Calculated properties

| Formula | Symmetry | Theory | Reflectance at 450 nm [%] | Reflectance at 550 nm [%] | Reflectance at 633 nm [%] | Reflectance at 650 nm [%] |
|---|---|---|---|---|---|---|
| monoclinic YAuGa | C2/m, No. 12 | r2SCAN | 43 | 49 | 55 | 56 |
| PdPtAg | P3m1 | r2SCAN | 58 | 65 | 69 | 70 |
| Sr2Zn3InGa4 | P-4m2 | r2SCAN | 56 | 57 | 53 | 54 |
| orthorhombic SrIrZn<sub>2</sub> | Cmcm, No. 63 | r2SCAN | 55 | 57 | 57 | 56 |
| tetragonal Hf<sub>4</sub>RhAu | P4/mmm, No. 123 | r2SCAN | 50 | 53 | 53 | 52 |
| orthorhombic SrAgSi<sub>2</sub> | Cmcm, No. 63 | r2SCAN | 40 | 42 | 44 | 43 |
| SrAgAl3 | Cmcm | r2SCAN | 50 | 56 | 58 | 58 |
| monoclinic IrAuSb<sub>4</sub> | P2<sub>1</sub>/c, No. 14 | r2SCAN | 54 | 58 | 59 | 59 |
| orthorhombic Ca<sub>3</sub>Zn<sub>3</sub>Ga<sub>8</sub> | Immm, No. 71 | r2SCAN | 65 | 64 | 62 | 61 |
| Ti2CoGe2 | C2/m | r2SCAN | 47 | 51 | 53 | 54 |
| tetragonal RhPdAl | I4mm, No. 107 | r2SCAN | 49 | 63 | 63 | 62 |
| orthorhombic TiMo | Amm2, No. 38 | r2SCAN | 54 | 56 | 60 | 60 |
| orthorhombic MoRh<sub>4</sub>Ir | Cmmm, No. 65 | r2SCAN | 72 | 75 | 76 | 76 |
| tetragonal MgGa<sub>6</sub> | P4/nbm, No. 125 | r2SCAN | 79 | 79 | 76 | 76 |
| monoclinic Ag<sub>3</sub>Mg<sub>2</sub>SnS<sub>6</sub> | C2/m, No. 12 | r2SCAN | 24 | 24 | 21 | 21 |
| hexagonal TmCuAl | P-62m, No. 189 | r2SCAN | 55 | 54 | 54 | 55 |
| hexagonal Zr<sub>4</sub>AlC<sub>2</sub>Se | P-6m2, No. 187 | r2SCAN | 39 | 44 | 46 | 47 |
| monoclinic CaMg<sub>2</sub>Au<sub>8</sub> | C2/m, No. 12 | r2SCAN | 64 | 71 | 74 | 75 |
| orthorhombic VMoNiIr | Pmmm, No. 47 | r2SCAN | 64 | 67 | 65 | 64 |
| V6Mo5Al | Immm | r2SCAN | 57 | 60 | 63 | 63 |
| tetragonal MgSnBi2 | #122 | r2SCAN+rVV10 | 42 | 38 | 35 | 35 |
| LaAgZn | Imm2 | r2SCAN | 53 | 64 | 66 | 66 |
| Mg4Pd5Sn | P4/mmm | r2SCAN | 41 | 64 | 72 | 75 |
| full-Heusler LiIrGa<sub>2</sub> | - | r2SCAN | 43 | 36 | 60 | 67 |